- La$_{2}$Ag$_{3}$In$_{4}$Ga [P$\bar{4}$m2, No. 115]: r²SCAN real part of the dielectric function at 633 nm -3.4, dielectric loss factor ε″ at 633 nm wavelength 17
- CaPd$_{3}$Si$_{2}$ [Imma, No. 74]: r²SCAN atomic volume 16.7 Å^3/atom
- Pd$_{6}$AuGa$_{2}$ [Fmmm, No. 69]: r²SCAN atomic volume 15.0 Å^3/atom
- CsTlSnSe$_{3}$ [C2/m, No. 12]: r2SCAN+rVV10 electron density-of-states effective mass 1.9 m_e, N$_{C}$ (300 K) 6.4e+19 cm⁻³, splitting between the lowest and second-lowest conduction bands 0.26 eV, m$_{h}$* 1.5 m_e, hole density-of-states effective mass 3.8 m_e, hole effective density of states (Nv) at 300 K 1.9e+20 cm⁻³
- Sc$_{8}$PSe$_{3}$S$_{4}$ [R$\bar{3}$m, No. 166]: r²SCAN imaginary dielectric function ε$_{2}$ (interband only) at 3 eV 3.0, imaginary dielectric function ε$_{2}$ (interband only) at 5 eV 8.3
- BeGaAlSe4 [I-4]: r²SCAN energy separation between the two highest valence bands 0.00 eV
- Ta$_{2}$Nb$_{2}$Tc [I4/mmm, No. 139]: r²SCAN mean atoms-in-molecules (AIM) charge on Ta 0.47 e, mean atoms-in-molecules (AIM) charge on Nb 0.07 e, mean atoms-in-molecules (AIM) charge on Tc -1.08 e
- La2Au3Ge [Pmm2]: r²SCAN color coordinate L* 74, CIE a* 1, b* (CIELAB color) 4, C* value in CIELAB color space 5
- MgTi$_{2}$FeIr$_{2}$Ga$_{2}$ [P$\bar{4}$m2, No. 115]: r²SCAN Ti 3d contribution to N(E$_{F}$) in states per eV per Ti atom 0.51, Fe 3d contribution to N(E$_{F}$) in states per eV per Fe atom 1.37, Ir 5d contribution to N(E$_{F}$) in states per eV per Ir atom 0.28, Ga 4s contribution to N(E$_{F}$) in states per eV per Ga atom 0.025, Ga 4p contribution to N(E$_{F}$) in states per eV per Ga atom 0.19
- Hf3Zr3TaN8 [R-3m]: r²SCAN imaginary dielectric function ε$_{2}$ (interband only) at 0.5 eV 72, imaginary dielectric function ε$_{2}$ (interband only) at 0.75 eV 28, imaginary dielectric function ε$_{2}$ (interband only) at 1 eV 12, imaginary dielectric function ε$_{2}$ (interband only) at 1.25 eV 9.8, imaginary dielectric function ε$_{2}$ (interband only) at 1.5 eV 6.4, imaginary dielectric function ε$_{2}$ (interband only) at 2 eV 2.1
- YIrAl4Ge2 [R-3m]: r²SCAN real part of the dielectric function at 633 nm 10, dielectric loss factor ε″ at 633 nm wavelength 30
- Fe2CoGaC [C2/m]: r²SCAN Fe 3d contribution to N(E$_{F}$) in states per eV per Fe atom 0.55, Co 3d contribution to N(E$_{F}$) in states per eV per Co atom 1.04, Ga 4s contribution to N(E$_{F}$) in states per eV per Ga atom 0.022, Ga 4p contribution to N(E$_{F}$) in states per eV per Ga atom 0.13, C 2p contribution to N(E$_{F}$) in states per eV per C atom 0.11